Mo2SSe3 (P3m1) by r²SCAN+rVV10 (remark: doubtful: it includes the strain energy of another functional's geometry) -> formation energy -0.81 eV/atom
Pb3Zr2S7 (I4/mmm, no. 139) by PBEsol -> formation energy -0.88 eV/atom
L12 Fe3Ni (Pm-3m) by PET-OMat-S (machine-learned potential) -> formation energy 0.05 eV/atom
ZnGePAs (P3m1) by PBEsol -> formation energy -0.11 eV/atom
NbCu2 (Fd-3m) by PET-OMat-S (machine-learned potential) -> formation energy 0.10 eV/atom
LuYO3 (P3m1, no. 156) by optB88-vdW -> formation energy -3.89 eV/atom
NbWTe4, ultrathin sheet by MACE-MPA-0 (machine-learned potential) -> formation energy -0.28 eV/atom
GaAlS3 (Cm, no. 8) by PBEsol -> formation energy -0.84 eV/atom
Mg3B2Se6 (Pnnm, no. 58) by PBE -> formation energy -0.67 eV/atom
Sr2RuBiO6 (P4/mmm, no. 123) by PBEsol -> formation energy -1.77 eV/atom
Ga2NI (P3m1, no. 156) by LDA (remark: doubtful: it includes the strain energy of another functional's geometry) -> formation energy -0.11 eV/atom
WMo3S3Te5 (Cm) by optB88-vdW (remark: doubtful: it includes the strain energy of another functional's geometry) -> formation energy -0.46 eV/atom
Ga3As2Sb (Imm2, no. 44) by rev-vdW-DF2 -> formation energy -0.23 eV/atom
InSc2AlN4 (I-4m2, no. 119) by MACE-MPA-0 (machine-learned potential) -> formation energy -1.10 eV/atom
Mg2HfZrO6 (P4/mmm, no. 123) by PBE (remark: doubtful: it includes the strain energy of another functional's geometry) -> formation energy -2.52 eV/atom
NiPd (Pm-3m, no. 221) by SevenNet-l3i5 (machine-learned potential) -> formation energy 0.07 eV/atom
D022 NbAl3 by vdW-DF-cx -> formation energy -0.41 eV/atom
MgHgPBr (R3m, no. 160) by PET-OMat-S (machine-learned potential) -> formation energy -0.48 eV/atom
In4AlN2As3 (C2, no. 5) by LAK (remark: doubtful: it includes the strain energy of another functional's geometry) -> formation energy -0.32 eV/atom
TiSnS4, ultrathin sheet by PBE -> formation energy -0.78 eV/atom
TaSiC2 (Pmm2, no. 25) by revPBE (remark: doubtful: it includes the strain energy of another functional's geometry) -> formation energy 0.45 eV/atom
Sr3BAsO3 (P63/mmc, no. 194) by r²SCAN+D3(BJ)-ATM (remark: doubtful: it includes the strain energy of another functional's geometry) -> formation energy -2.63 eV/atom
RuPb2TaO6 (Fm-3m) by r2SCAN (remark: doubtful: it includes the strain energy of another functional's geometry) -> formation energy -1.87 eV/atom
Ti2VC2N (I4mm, no. 107) by PBE (remark: doubtful: it includes the strain energy of another functional's geometry) -> formation energy -1.00 eV/atom
Ga5BN4As2 (P3m1, no. 156) by LDA (remark: doubtful: it includes the strain energy of another functional's geometry) -> formation energy -0.35 eV/atom
WGe3O8 (C2) by r2SCAN (remark: doubtful: it includes the strain energy of another functional's geometry) -> formation energy -1.68 eV/atom
NiSnS3 (R3m) by vdW-DF-C09 -> formation energy -0.51 eV/atom
SrCaPI (P4/mmm, no. 123) by WC -> formation energy -1.36 eV/atom
anti-NiAs-type NbN, initial structure: NiAs type by PBE -> formation energy -1.01 eV/atom; vs observed: NbN (hexagonal): formation enthalpy = -55.9 kcal/mol (298 K)
ZrHf2C3 (P-3m1, no. 164) by SevenNet-0 (machine-learned potential) -> formation energy -0.96 eV/atom
VNbAs2Cl2 (P2/m, no. 10) by PET-OMat-S (machine-learned potential) -> formation energy -0.64 eV/atom
InAlO3 (C2/m, no. 12) by WC (remark: doubtful: it includes the strain energy of another functional's geometry) -> formation energy -2.30 eV/atom